Calculated properties

| Crystal | Space group | Method | Mean atomic volume [Å³/atom] |
|---|---|---|---|
| YBi3(AsO4)4 | P-4, #81 | r²SCAN+rVV10 | 12 |